Simulation summary

Calculations on Ir(hfac)(CO)₂(ads) → Ir(hfac)(CO)(ads) + CO(ads) on Ir(111) bearing 11.2 Al atoms per square nanometre (1.61 nm² cell, hfac: hexafluoroacetylacetonate) with harmonic transition-state theory on RPBE//rev-vdW-DF2 (remark: the surface itself rearranges; it may split as it lands; the search may have missed a lower arrangement of the layer; may be too fast, as any rise to the separated fragments isn't counted) yield a log10(kf/s⁻¹) at 200 °C of 1.1, a log10(kf/s⁻¹) at 300 °C of 3.1 and a log10(kf/s⁻¹) at 400 °C of 4.5.
Calculations on an In atom (neighbours O at 2.09, 2.14, 2.18, 2.19, 2.20 and 2.39 Å; nearest metal Zn at 2.95 Å) in amorphous In-Ga-Zn-O (In:Ga:Zn = 2:1:3) (undefected host, quenched structure no. 5) with r²SCAN ΔSCF (remark: not checked against measurements; a learned potential made the glass) yield a ΔEB(In 3d) with respect to the pristine-film In average of -0.04 eV.
Calculations on the point defect Ba_Zr in Pb₂ZrTiO₆ (PZT 50/50) [R3m, no. 160] with r2SCAN meta-GGA (remark: this charge state isn't settled) yield a nearest-neighbor Ba-O distance (charge state +2) of 2.41 Å, a Ba dopant offset from the lattice site at q = +2 of 0.73 Å, a nearest-neighbor Ba-O distance (charge state 0) of 2.51 Å and a Ba dopant offset from the lattice site at q = 0 of 0.83 Å.
With PBEsol on r²SCAN geometries, we obtain for Al substituting for Hf at the I2 intrinsic stacking fault on (0001) in Hf (hafnium) [P6₃/mmc, no. 194] (remark: not checked against measurements) an E_seg at the site nearest the fault plane, negative for binding of -0.250 eV.
With harmonic transition-state theory on RPBE//rev-vdW-DF2, we obtain for RuCl₂(CO)₃* + AlH₃* → RuCl(CO)₃* + AlH₃Cl* on Ru(0001) (remark: a ligand is bound by another atom than usual; the saddle has no imaginary mode on a rigid slab; the saddle is mainly another motion than the bond's breaking) a log10 of the site-normalized backward rate constant in s⁻¹ at unit coverages, 300 °C of -3.0.
Calculations on an ordered monolayer of the thiol C6H6S (R-SH → RS* + H*, R = phenyl, H* on a surface anion) on clean GaN(101̄0) surface (3.04 molecules/nm², 1 per cell) with BEEF-vdW on rev-vdW-DF2 geometries (remark: not checked against measurements) yield a ΔE_rxn per molecule (vs uncoated surface + gas, negative if favourable) of -2.70 eV.
With r2SCAN meta-GGA, we obtain for Hf hopping between interstitial positions in anatase titanium dioxide [I4₁/amd, no. 141] (path: the lowest for long-range travel, charge +4) (remark: not checked against measurements) an Em of 2.03 eV, a pressure derivative of the migration barrier, dE_m/dP of -2.6 Å^3, a dE_m/dε for in-plane biaxial strain, (001) plane (ε > 0 in tension) of 31 meV/%, a lowest (signed) strain coefficient of the migration energy among orientations, under uniaxial tension along [100] of -98 meV/% and an upper limit over orientations of the slope of hopping barrier versus tensile strain, uniaxial loading along [100] of 124 meV/%.
With ωB97M-V/SMD//B3LYP-D4, we obtain for Si-N cleavage by F⁻(aq) + NH₄⁺(aq) in Si(NHSiH₃)(NH₂)₂-NHSiH₃ (SiN cluster model) (3 additional explicit water molecules, 1 M preassociated etchant, associative pathway) (remark: this method missed its lab check; probably overstates the barrier, as another protonated group would leave first; ωB97M-V's Si-N barriers are far below those from measured etch rates) a contribution of the gas-phase electronic energy to Δ‡G at T = 25 °C of 89.4 kJ mol⁻¹, a continuum solvation correction ΔΔG_solv to the free-energy barrier at 25 °C of -26.1 kJ mol⁻¹, a ΔZPVE term in ΔG‡ (25 °C) of -9.7 kJ mol⁻¹, a thermal correction to ΔH‡ at 25 °C (ZPE not included) of -2.9 kJ mol⁻¹ and a −TΔS‡ at 25 °C of 6.8 kJ mol⁻¹.
Calculations on the surface reaction Mo(OH)Cl₄* + H* → MoCl₄* + H₂O* on an Mo/Si-terminated tetragonal MoSi₂(110) slab with rev-vdW-DF2 (remark: this method puts whole depositions too far uphill) yield a surface reaction energy ΔE, each adsorbate in its own cell of 0.02 eV.
With rev-vdW-DF2, we obtain for CH₃CH₂CH₂CH₂_ads on rhodium (100) a total net Bader charge summed over the adsorbate atoms of -0.07 e, an adsorption-induced work function change at a coverage of one adsorbate per 1.16 nm² of -0.57 eV and a top harmonic vibrational frequency of the adsorbed species of 3011 cm^-1.
With r2SCAN meta-GGA, we obtain for an O atom (bonded to 4 Zn; 3.57 Å from the defect) at interstitial H (charge +1; as a hydroxyl; nearest metals Zn at 2.4 Å, Zn at 2.5 Å, Zn at 2.6 Å, Zn at 2.8 Å and Zn at 2.8 Å) in a-Ga-Zn-O (cation ratio Ga:Zn = 1:5) (remark: not checked against measurements; a learned potential made the glass; without the cell's charged background, about 0.2 eV higher per unit of positive charge; with the core hole its sign may differ) an initial-state contribution to the O 1s binding energy shift from the average over O atoms in the defect-free film of 0.10 eV and an initial-state O 1s core-level binding energy shift relative to the same atom in the defect-free structure of 0.25 eV.
Calculations on the (Crᵢ–Au_Si) defect complex in Si (silicon) (charge 0, spin 3/2, about C3v symmetry, nucleus: Si with 4 Si at 2.32 to 2.36 Å, 6.0 Å from the atom with the most spin, mean of 3 alike) with DD-PBE0 on HSE06 geometries (remark: may be spin-contaminated; sensitive to the k-mesh) yield a spin-up minus spin-down electron count in the atom's Voronoi cell of -0.014 electrons.
With DFT (PBEsol), we obtain for the band of the bend of OH bonded to Si (mixed with the antisymmetric Si-O stretch of O bonded to two Si; the higher in wavenumber of 2 such; one mode per cell) at the reacting site after the step O-SiMe3* + SiH(NMe2)3 → O-SiH(NMe2)2* + SiMe3(NMe2) (earlier: SiMe3(NMe2) binds at O-H and loses NMe2 as HNMe2) on Q³ α-cristobalite SiO₂(101) surface (4.9 SiOH nm⁻²) (1.6 nm² per periodic cell) (remark: such values missed their lab check in r2SCAN+rVV10; the product may have lower forms) a band position (harmonic approximation) of 1070 cm^-1.
With CCSD(T)//ωB97X-D3(BJ), we obtain for the gas-phase dissociative ionization e⁻ + Hdmae → NMe2⁺ (rearranged) + CH2CH2OH + 2 e⁻ (parent molecule: 2-dimethylaminoethanol) a thermochemical threshold at 0 K of 9.18 eV.
With r²SCAN on HSE06 geometries, we obtain for the (Zn_Al–Ti_Al) defect complex in AlN (aluminum nitride) (charge +1, spin 1/2, about Cs symmetry, nucleus: N with 3 Al at 1.85 to 1.88 Å and 1 Zn at 1.95 Å, 3.29 Å from the atom with the most spin, mean of 2 alike) a ¹⁴N nuclear quadrupole coupling constant of 1.20 MHz and a spin-up minus spin-down electron count in the atom's Voronoi cell of 0.076 electrons.
Calculations on the etch step (*GeH)(*Si)2Si(OH) + HF(g) + HF(g) → (*GeH)(*Si)2SiF + HF(g) + H2O(g) (HF replacing OH, with a second HF as the proton's relay) on Si₀.₅Ge₀.₅(100) surface with OH on the Si atom and H on the Ge atom of every dimer, on alternating sides of the dimer row (initial d(Si–O) = 1.66 Å, d(Si–Si) = 2.35 and 2.36 Å, d(Si–Ge) = 2.47 Å at the reacting Si, 1.66 Å bond cleaved, 1.22 nm² supercell) with HSE06-D3(BJ)//r²SCAN+rVV10 (remark: r2SCAN+rVV10 missed its lab check on barriers; one random arrangement of the alloy) yield an intrinsic activation barrier (referenced to the adsorbed reactants) of 1.03 eV, an energy of the transition state with respect to the infinitely separated reactants of -0.29 eV, a reverse barrier from the adsorbed products of 0.82 eV and a ΔE_overall (maximum of later-state minus earlier-state energy, incl. desorption) of 1.03 eV.
Calculations on antipolar orthorhombic (Pbca) ZrO2 with Tb on 12.5% of the cation sites and compensating vacancies on 3.12% of the O sites (stress-free, one quasi-random Zr28Tb4O62 cell) with r²SCAN+rVV10 (remark: not checked against measurements) yield a minimum pseudocubic lattice parameter of 5.088 Å, a length of the middle pseudocubic axis of 5.150 Å and a maximum pseudocubic lattice parameter of 5.280 Å.
With DFT (PBEsol), we obtain for rock-salt SrO with 1 Ba for Sr in 16 formula units (stress-free) (remark: not checked against measurements) a ΔE_mix vs. 0.937 SrO + 0.063 BaO, both rock salt of 13.4 meV per formula unit.
With r²SCAN + T-matrix and Boltzmann transport, we obtain for Ir on C's site in 4H-SiC [P63mc] (4H polytype, quasi-cubic (k) C site, charge -1, Ir relaxed off the site, no free-carrier scattering, averaged over directions) (remark: this method missed its lab check on dopants that give free carriers; the defect's scattering is probably a little low; rough, as it's largely extrapolated to long waves) a phononic thermal conductivity at 300 K with 1 × 10²¹ defects per cubic centimetre of 31.4 W/m-K.
Calculations on the etch step (*Ge)2(*GeH)Ge• + CF4(g) → (*Ge)2(*GeH)GeF + CF3(g) (the dangling bond taking F from CF4) on H-terminated Ge(100)-(2×1) (one H per dimer atom) (A_cell = 1.28 nm²) with transition-state theory on r²SCAN+rVV10 (remark: this method missed its lab check on barriers; semilocal DFT tends to lower or remove radicals' barriers) yield a log10 of the elementary-step rate per free surface site in s⁻¹ from the gas at p = 1 Torr and T = 25 °C of -19.4, a log10 of the elementary-step rate per free surface site in s⁻¹ from the gas at p = 1 Torr and T = 250 °C of -9.5, a log10 of the elementary-step rate per free surface site in s⁻¹ from the gas at p = 1 Torr and T = 600 °C of -3.9, a log10 of the rate constant in s⁻¹ for reaction from the adsorbed state at 25 °C of -12.2 and a log10 of the rate constant in s⁻¹ for reaction from the adsorbed state at 250 °C of -1.3.
With r²SCAN+rVV10, we obtain for polar orthorhombic Hf₀.₅Zr₀.₅O₂ (space group 29) with cation-site Mg at 6.25% and compensating O vacancies on 3.12% of the O sublattice ((111) epitaxial film, biaxial strain of 0%, alloy modelled by one Hf₁₅Zr₁₅Mg₂O₆₂ SQS, spatially uniform switching by oxygen transit through the metal planes, via Pbcm) an average displacement of the anions with respect to the cations of 0.748 Å and an average dynamical charge per anion along the switching path of -2.00 e.
With r²SCAN+rVV10, we obtain for the reaction Zn-O + H2O → Zn-OH + H-O of one molecule with one Zn-O bond in a-ZnSnO₃ (at one 1.98 Å bond picked for a low product, with the attacked Zn bonded to 5 O, and the leaving O to 2 Zn and 2 Sn at angles of 94°, 102° and 108° to the bond) (remark: barely checked against measurements; a learned potential made the glass; other bonds change too; probably about 0.2 eV too low, to judge by coupled cluster on molecules; the search is unsure in glasses with a metal; includes the molecule's move from another atom, where it may react more easily; the attacked bond doesn't fully break) an Ea (from the molecule's lowest state next to the bond) of 1.59 eV.
Calculations on the removal of one surface atom as GaF3(g) on initially bare GaAs(110), after adsorbing 5.9 F per nm² (1.35 nm² cell) with rev-vdW-DF2//r²SCAN+rVV10 (remark: not checked against measurements; a rebuilt layer, which a real surface needn't reach; an upper bound) yield a lowest removal energy found among the sites, with any ligands supplied by the surface of 4.05 eV.
Calculations on the point defect In_Mo in MoP (molybdenum phosphide) [P6̄m2, no. 187] (rich limits from the elemental reference phases or the onset of spontaneous vacancy formation, neglecting secondary compound phases) with r2SCAN meta-GGA (remark: not checked against measurements) yield a defect formation energy of dissolved In, Mo-rich chemical potentials, bulk In reference of 4.11 eV and a defect formation energy of dissolved In, P-rich chemical potentials, bulk In reference of 2.70 eV.